formula	space group	method	bandwidth of hyperbolic dispersion [eV]	CIELAB chroma	lightness index L*	color coordinate a*	yellowness (b*)	minimum plasma energy over polarizations [eV]
Li2Hg2Al	R-3m, No. 166	r²SCAN	0.00	6	87	-1	6	4.87
Pd5InSe	P4/mmm	r²SCAN	0.00	3	81	3	2	3.26
LiMg2HgIn2	Pmma	r²SCAN	0.00	1	92	1	1	6.12
Pd3Ag5Cd8	Pmm2, No. 25	r²SCAN	0.00	27	88	3	27	7.46
KLu2Te6	P4mm	r2SCAN+rVV10	1.90	29	71	15	25	0.06
Ca2Ir2Ge	Immm, No. 71	r2SCAN+rVV10	0.00	7	72	2	6	2.64
YNi4B	P6/mmm, No. 191	r2SCAN+rVV10	0.00	4	83	0.00	4	2.87
Mg3Cd2	P4/mbm	r²SCAN	0.00	0.00	95	0.00	0.00	6.51
Li2Mg2HgCd5	R-3m, No. 166	r²SCAN	0.00	3	94	-2	3	6.34
CaMoB4	P6/mmm	r²SCAN	0.00	3	73	1	3	2.58
Zr4P3Te	P63/mmc	r²SCAN	0.00	18	79	0.00	18	2.52
Nb3Pd	Pm-3n, No. 223	r²SCAN	0.00	2	85	-1	-1	3.01
YAl2	Fd-3m, No. 227	r²SCAN	0.00	7	84	-3	7	3.74
ThCoB	P4/nmm, No. 129	r²SCAN	0.00	1	79	0.00	0.00	3.00
CaPd2P2	I4/mmm	r²SCAN	0.09	4	71	0.00	4	4.46
SrCdSn	Pnma, No. 62	r²SCAN	0.00	3	81	-3	0.00	1.27
omega-WB2	-	r²SCAN	0.00	6	75	3	6	5.16
SrAuCd	Pnma, No. 62	r²SCAN	0.00	2	81	1	2	3.68
ZrNiP	Pnma, No. 62	r²SCAN	0.00	3	75	1	3	2.30
BaMg4P	Cmcm, No. 63	r²SCAN	0.00	3	84	1	3	1.71
Th4Be3C5	Pmm2, No. 25	r²SCAN	0.00	8	69	2	8	1.51
rocksalt ZrP	-	r²SCAN	0.00	6	66	2	-6	6.69
Zr2PtZn	Fm-3m, No. 225	r²SCAN	0.00	12	67	12	2	4.75
ScHf3Ni2	Fmm2, No. 42	r²SCAN	0.00	4	80	3	3	2.89